HSE gives Al_Zr–N_O in ordered Hf0.5Zr0.5O2 (Pc) (polar orthorhombic phase, Hf and Zr in alternate (001) planes, charge -1, spin 1/2, on the O site with 1 Hf and 2 Zr at a mean 2.11 Å, about C1 symmetry, nucleus: Zr with 6 O at 2.02 to 2.35 Å and 1 N at 2.25 Å, 2.25 Å from the atom with the most spin) (remark: the isotropic part is numerically unsure by about 3 MHz; the isotropic part lacks core polarization) a principal ⁹¹Zr hyperfine value (smallest in size) of 9.51 MHz, a principal ⁹¹Zr hyperfine value (middle in size) of 11.1 MHz and a principal ⁹¹Zr hyperfine value (largest in size) of 12.3 MHz. r2SCAN+rVV10 gives the reaction O-H* + Si2Cl6 → O-Si(SiCl3)Cl2* + HCl (first ligand exchange; SiCl3 = trichlorosilyl) on hydroxylated bixbyite Y2O3(111) with 3.1 bridging OH/nm² (surface cell area 1.94 nm²) (remark: not checked against measurements; other bonds change too) a reaction energy (from the separated reactants to the separated products) of -2.11 eV, a reaction energy (from the separated reactants to the adsorbed products, before desorption) of -2.48 eV and a desorption energy of the gaseous product of 0.37 eV. BEEF-vdW on rev-vdW-DF2 geometries predicts that an ordered monolayer of the alkyne C12H5F17 (R-C≡CH → RCC* + ½ H2, R = 1H,1H,2H,2H-perfluorodecyl) on bare Ru(0001) substrate (2.65 molecules per square nanometre, with 1 in the computational cell) (remark: this kind of calculation missed its lab check; such changes were mostly too negative) has a change in work function on coating of 0.55 eV. r2SCAN+rVV10 predicts that the band of the bend of OH bonded to Hf and Si (one mode per cell) at the reacting site after the step O-H* + Hf(OEt)4 → O-Hf(OEt)3* + EtOH on hydroxylated α-cristobalite SiO2(101) (single silanols, 4.9 OH/nm²) (1.6 nm² supercell) (remark: such values missed their lab check in r2SCAN+rVV10; the product may have lower forms) has a harmonic wavenumber of 913 cm-1.